With ωB97X-D3(BJ), we obtain for gaseous RhCp(CO)(N2)⁻ (doublet, in loosely held pieces, anion of: carbonyl(cyclopentadienyl)(dinitrogen)rhodium) a Rh-C distance (min.) of 1.802 angstrom and a Rh-N distance (min.) of 4.026 angstrom. Calculations on AlCl3 adsorbed on Co(0001), with a full layer of H in fcc hollows (coverage 1.19 per nm², intact) with vdW-DF2 (remark: not checked against measurements; counts from the monomer, though the vapour can be largely dimers) yield an electronic adsorption energy ΔE_ads, exothermic negative of -0.43 eV. Calculations on oxygen vacancy near the a-HfO₂/a-In₃GaZn₂O₈ interface (1.2 Å into the amorphous HfO2 from interface 2, total charge +2, reaction: H in the O vacancy + H on a nearby anion → the vacancy + H2) with r2SCAN + harmonic transition-state theory (remark: one path at one site in one model; an end point may not be fully relaxed; may include a change elsewhere in the stack; only H's modes are counted; no tunnelling; not checked against measurements) yield a H/D KIE for the reverse step at 125 °C of 1.9 and a H/D KIE for the reverse step at 400 °C of 1.8. With PW6B95-D3(BJ)//ωB97X-D3(BJ), we obtain for the gas-phase formation of W(SiH₃)Cl₄ and SiH₃Cl from WCl₅ and Si₂H₆ by silylation (remark: not checked against measurements; strong spin-orbit coupling is left out) a ΔH_rxn at 298 K of -15.6 kJ/mol. Calculations on a Zn atom (neighbours O at 1.94, 2.01, 2.02 and 2.15 Å; nearest metal In at 3.02 Å; 2.1 Å from the defect) at an O vacancy (charge +1; the missing O was bonded to 1 In, 2 Ga and 1 Zn; nearest metals In at 1.8 Å, Ga at 2.1 Å, Zn at 2.1 Å, Ga at 2.2 Å and In at 3.8 Å) in amorphous 3:1:2 indium-gallium-zinc oxide with LAK on r2SCAN geometries (remark: a learned potential made the glass; it may ionize in a larger cell; this form is never the stable one in HSE06) yield a local s spin magnetization inside the PAW sphere of 0.002 electrons, a p-electron spin moment of the atom within its PAW sphere of 0.001 electrons and a l = 2 spin population in the atom's PAW augmentation sphere of 0.004 electrons. Calculations on the gas-phase protolysis MoCl4 + CH3CH(CH3)OH → Mo(CH3CH(CH3)O)Cl3 + HCl with ωB97X-D3(BJ) yield a new Mo–O bond length in the first product of 1.83 angstrom, a MBO of the newly formed Mo–O bond in product 1 of 1.07, a first product's Hirshfeld charge on molybdenum of 0.66 e, a length of the newly formed H–Cl bond in the second product of 1.28 angstrom and a H–Cl Mayer bond order in the second product (new bond) of 0.99. With r2SCAN, we obtain for an In atom (bonded to 5 O; 2.84 Å from the defect) at interstitial H (charge -1; as a hydroxyl; nearest metals Zn at 2.5 Å, Zn at 2.6 Å, Ga at 2.7 Å, In at 2.8 Å and Ga at 3.0 Å) in amorphous 2:1:1 indium-gallium-zinc oxide (remark: such values missed their lab check, which had only other elements; a learned potential made the glass; the structure isn't a minimum in HSE06; metals trap two of the electrons, and in HSE06 such forms are almost never as stable as charge +1; includes a lasting rearrangement of the glass; the sign means little, as η is near 1) a ¹¹⁵In C_Q of -250 MHz and a quadrupole asymmetry parameter η of 0.93. Calculations on the reaction CH3O* → HCHO* + H* on Ir(111) with rev-vdW-DF2 (remark: not checked against measurements) yield a reaction energy at infinite separation of the adsorbed species of -0.37 eV. With r2SCAN+rVV10, we obtain for GaMe3 adsorbed on Ge(100)-(2×1), with one H on each dimer atom (coverage 0.78 per nm², intact) (remark: not checked against measurements; at best metastable, as a reacted form is lower in r2SCAN+rVV10) an electronic adsorption energy ΔE_ads, exothermic negative of -0.52 eV. Calculations on the formation of [MoF₃(OH)(H₂O)₂] and H₂O from [MoF₂(OH)₂(H₂O)₂] and HF in aqueous solution with ωB97M-V/C-PCM//B3LYP-D4 with no outer waters (remark: not checked against measurements, and ωB97M-V/SMD's mean absolute error on binding constants is 8.1 log units) yield a log K at 25 °C of 6.5. With HSE06, we obtain for a F_O-V_O pair in rutile GeO₂ (space group P4₂/mnm, #136) (in the most stable geometry along its diffusion pathway) (remark: a rival form or path lies close; not checked against measurements) a trace of the relaxation volume tensor for q = +1, E_F at the VBM of -1.1 Å³ and a relaxation volume (charge state +1, electron reservoir at the CBM) of 7.4 Å³. With r2SCAN, we obtain for substitution of Si by Al at the coincidence interface formed by the Si-terminated (111) surface of CoSi₂ and the (0001) surface of Ru (solute coverage 1 atom per 0.86 nm², 7:13 coincidence cell, 5.2° rotation, Ru strained 2% and 2%) (remark: not checked against measurements; an idealized interface, with no sites tried inside the Ru) a segregation energy at the most stable site, relative to a substitutional site in bulk CoSi₂ (negative = favorable segregation) of -0.35 eV. Calculations on the aqueous-phase hydrolysis of the Ti-O linkage by water in the Ti(OH)₂F-OTi(OH)₃ cluster representing TiO₂ (hydrolysis in pure water, 3 additional explicit water molecules) with r2SCAN-D4/SMD//B3LYP-D4 (remark: this method missed its lab check; the metal has fewer neighbors than in many solids, so may react far more easily than its film; the metal may hold too few waters; ωB97M-V's barriers on metals are below measured ones; forms with a further bridge, which can be much lower, were left out) yield a free energy of activation ΔG_act (25 °C, max. rise from reactants or any prior minimum) of 42.4 kJ/mol and a lg(k/s⁻¹) per bond from Eyring theory in pure H2O at 25 °C of 5.4. Calculations on initially bare anatase TiO2(101), after replacing 5.2 O per nm² by S (1.16 nm² surface cell) with r2SCAN+rVV10 yield an average Bader charge on added S atoms coordinated to 2 Ti of -0.84 e and a ⟨d(S–Ti)⟩ for added S bonded to 2 Ti of 2.302 angstrom. With PBEsol ΔSCF on r2SCAN+rVV10 geometries, we obtain for an Al atom (in CH3Al; bonded to C, and to 3 O of the surface) of reacted AlMe3 (split into CH3Al (on O) and 2 × CH3 (on Al)) on pristine α-Al₂O₃(0001) (at a coverage of 0.73/nm²) (remark: not checked against measurements; other products may be lower) an Al 2p3/2 XPS binding energy relative to that of Al with 3 C neighbours in trimethylaluminium vapour of -0.58 eV. Calculations on the reaction Hf(OtBu)4 → Hf(OtBu)3* + OtBu* (Hf(OtBu)4 = tetrakis(tert-butoxo)hafnium) at a full inhibitor layer of butanethiol (bound by BuSH → C4H9* + S* + ½ H2; 2.7 per nm²) on bare W(110) (1.48 nm² cell) with rev-vdW-DF2//r2SCAN+rVV10 (remark: not checked against measurements; the inhibitors move aside, over an unknown barrier) yield an apparent barrier (transition state vs. separated reactants) of 2.69 eV, a reaction barrier from the adsorbed state of 3.49 eV, a shift of the transition-state energy by the inhibitor, inhibited less uninhibited surface, each at its best site of 4.92 eV and an energy of the adsorbed products relative to the separated reactants of 1.53 eV.